DFT results

the gas-phase reaction AlMeCl2 + NH3 → AlCl2(NH2) + CH4
functional: ωB97M-V//PBE0-D3(BJ)
remark: not checked against measurements; the barrier from the reactants' complex may be much higher
ΔH‡ (298 K), one step, relative to separated reactants: 15.9 kJ/mol
one-step Gibbs free energy barrier at 298 K and 1 bar relative to the separated reactants: 62 kJ/mol
one-step Gibbs free energy barrier at 500 K and 1 bar relative to the separated reactants: 93 kJ/mol
one-step Gibbs free energy barrier at 700 K and 1 bar relative to the separated reactants: 123 kJ/mol

gas-phase addition reaction of MoO2I2 with CH3OH giving MoO(CH3O)(OH)I2
functional: ωB97M-V//ωB97X-D3(BJ)
remark: not checked against measurements
H(TS) − H(separated reactants) at 298 K on the singlet (S = 0) surface: 70.3 kJ/mol